Calculated properties

hexagonal gallium nitride, $\mathrm{S_{N}}$-$\mathrm{Fe_{Ga}}$ complex, trigonal C_3v center, charge q = +1
functional: RPBE at r²SCAN's lattice
mean distance from S to 3 Ga neighbours (for the defect's S): 2.255 Å